Task: estimate the r2SCAN+rVV10 result for the etch step (*N)2(*NH)Si(OH) + HCl(g) → (*N)2(*NH)SiCl + H2O(g) (HCl replacing OH) on β-Si₃N₄(0001) with NH₂ and NH coverages of 6.0 and 6.0 nm⁻² (lateral cell size: 1.50 nm²) (remark: this method missed its lab check on barriers; a higher saddle may lie on the way; a proton is already shared or passed in the adsorbed state).
Answer: activation barrier (from the adsorbed state) 2.44 eV

Q: What does RPBE//r2SCAN+rVV10 give for the etch step (*Ge)SiH2F + HF(g) → *GeH + SiH2F2(g) (HF breaking the last Si-Ge back bond) on (111) surface of germanium with every outermost atom terminated by a single hydrogen atom (lateral cell size: 1.25 nm²) (remark: r2SCAN+rVV10 missed its lab check on barriers)?
A: The activation barrier (from the adsorbed state) is 1.41 eV, the transition-state energy (relative to the separated reactants) is 1.36 eV and the reverse barrier (from the adsorbed products) is 2.50 eV.